Computed values

RPBE gives Ti diffusion along the coincidence interface of Rh(111) with Ti-terminated TiN(111) (matched at 16:13 surface cells, rotated by 13.9°, TiN strained by -0.4% and -0.4%) (remark: the same calculation in r2SCAN missed its lab check; an idealized interface) a substitutional Ti energy relative to the most stable Ti site there of 0.00 eV. r²SCAN predicts that Ti diffusion in bulk Ru (remark: this method missed its lab check) has a substitutional Ti energy relative to the most stable Ti site there of 0.00 eV and an energy of the Ti_Ru–V_Ru pair relative to the most stable Ti state there of 2.77 eV.